Crystal & Symmetry & Case & Method & Result \\
\hline
ZnAlAsS & R3m & - & r2SCAN+rVV10 & lattice thermal conductivity along a at 300 K by the Boltzmann equation in r2SCAN 19.82 W/(m K); lattice thermal conductivity along b at 300 K by the Boltzmann equation in r2SCAN 19.82 W/(m K); lattice thermal conductivity along c at 300 K by the Boltzmann equation in r2SCAN 18.87 W/(m K); free path beyond which half of the heat is carried at 300 K by the Boltzmann equation in r2SCAN 196.7 nm; mean lattice thermal conductivity with one isotope of each element at 300 K by the Boltzmann equation in r2SCAN 20.14 W/(m K); share of the heat-carrying phonons' scattering that is by four-phonon collisions at 300 K by the Boltzmann equation in r2SCAN 13.0 % \\
Zr$_{2}$Ni$_{2}$Pd & #127 & - & r2SCAN meta-GGA & volume 15.9 Å³ per atom \\
CaTi2O4 & Cmcm & (110) surface & r2SCAN meta-GGA & surface energy 1.37 J/m² \\
Co$_{2}$ZnSi & #123 & - & r2SCAN meta-GGA & volume 10.9 Å³ per atom \\
Ni$_{5}$Ge & #67 & - & r2SCAN meta-GGA & volume 10.9 Å³ per atom \\
CaRu$_{2}$C$_{2}$ & #70 & - & r2SCAN meta-GGA & net magnetic moment 0.00 μB per atom \\
Cu$_{2}$MgGeSe$_{4}$ & #121 & - & r2SCAN's bands fitted to HSE06's (with spin-orbit coupling) & band gap of the bands used, in HSE06 with spin-orbit coupling 1.18 eV \\
Ti$_{2}$V$_{2}$C$_{3}$ & #12 & - & r2SCAN meta-GGA & formation energy -0.82 eV per atom \\